We ran DD-PBE0 on HSE06 geometries on Si on the Hf site next to interstitial H in polar orthorhombic hafnium oxide [Pca2₁] (charge 0, spin 1/2, about C1 symmetry, nucleus: O with 1 Si at 1.64 Å and 2 Hf at 2.12 to 2.23 Å, 1.64 Å from the atom with the most spin) (remark: this charge is never the stable one; the electron may be partly the host's own) and found that its Fermi contact hyperfine coupling a_iso of ¹⁷O is -25.6 MHz, its ¹⁷O dipolar hyperfine coupling T (A∥ = a_iso + 2T) is -5.67 MHz, its oxygen-17 quadrupole coupling constant (QCC) is 3.28 MHz and its Voronoi spin population of the atom is 0.032 electrons.
We ran r²SCAN on HSE06 geometries on Mg on Al's site next to N on O's site in alpha-Al2O3 [R-3c] (charge -1, spin 1/2, about C1 symmetry, nucleus: O with 3 Al at 1.82 to 1.92 Å and 1 Mg at 1.97 Å, 2.88 Å from the atom with the most spin) (remark: in a test radical the isotropic part was over 25% off the all-electron value) and found that its Fermi contact hyperfine coupling a_iso of ¹⁷O is -9.90 MHz and its ¹⁷O dipolar hyperfine coupling T (A∥ = a_iso + 2T) is -3.97 MHz.
When Sb on the Hf site in ordered Hf₀.₅Zr₀.₅O₂ [Pc] (polar orthorhombic phase, Hf and Zr in alternate (001) planes, charge 0, spin 1/2, about C1 symmetry, nucleus: O with 1 Hf at 2.06 Å and 2 Zr at 2.06 to 2.18 Å, 2.59 Å from the atom with the most spin) is calculated with DD-PBE0 on HSE06 geometries (remark: this charge is never the stable one), the Fermi contact hyperfine coupling a_iso of ¹⁷O is -31.5 MHz, the ¹⁷O dipolar hyperfine coupling T (A∥ = a_iso + 2T) is -5.38 MHz, the oxygen-17 quadrupole coupling constant (QCC) is -1.31 MHz and the Voronoi spin population of the atom is 0.046 electrons.
When Ni on the Zr site in monoclinic zirconia (charge +2, spin 1, about C1 symmetry, nucleus: O with 3 Zr at 2.15 to 2.23 Å, 2.57 Å from the atom with the most spin) is calculated with r²SCAN on HSE06 geometries (remark: a lower, rearranged state exists; in a test radical the isotropic part was over 25% off the all-electron value), the Fermi contact hyperfine coupling a_iso of ¹⁷O is -44.9 MHz and the ¹⁷O dipolar hyperfine coupling T (A∥ = a_iso + 2T) is -54.9 MHz.